Simulation summary

| Formula | Symmetry | Method | Result |
|---|---|---|---|
| rhombohedral NaAg₂InCl₆ | R3 | HSE06 | calculated smallest direct gap 3.47 eV; calculated band gap with SOC 3.41 eV |
| Cs2HfI2Br4 | I4/mmm | HSE06 | calculated smallest direct gap 3.61 eV; calculated band gap with SOC 3.32 eV; calculated minimum direct band gap with spin-orbit coupling 3.32 eV |
| monoclinic KH₂PO₃S | Cm | r2SCAN | calculated smallest direct gap 5.34 eV |
| monoclinic Ra₅SrO₆ | C2/m | HSE06 | calculated smallest direct gap 3.25 eV; calculated band gap with SOC 3.11 eV; calculated minimum direct band gap with spin-orbit coupling 3.11 eV |